wurtzite-type GaN with calcium substituted on 16.7% and silicon on 16.7% of the cation sites, (0001) film at +2% biaxial strain, one quasi-random Ga32Ca8Si8N48 cell by DFT-PBEsol (remark: not checked against measurements) -> thickness-mode electromechanical coupling coefficient kt² 4.4 %
wurtzite GaN containing 8.33 at.% indium relative to total cations, (0001) film at +2% biaxial strain, one quasi-random Ga44In4N48 cell by DFT-r2SCAN (remark: not checked against measurements) -> thickness-mode electromechanical coupling coefficient kt² 3.0 %